DFT results

vdW-DF2 predicts that Co substituting for Al (Co_Al) in Mo-Al compound MoAl12 in Im-3 (4.17% Co-doped) (remark: doubtful: this method may have relaxed the cell to another structure than the given one) has a density of states within about 0.4 eV of the Fermi level of 0.426 states/eV per atom.